Q: What does HISS give for H interstitial near the amorphous ZrO2/amorphous Al2O3 interface (on the a-Al2O3 side, 0.6 Å from interface 1, bonds: 1 O at charge +1, 2 Zr at charge -1) (remark: one site in one model; a metastable level in HSE06; the same calculation in HSE06 missed its lab check)?
A: The transition level above valence band of amorphous ZrO2 (0/-1) is 2.65 eV.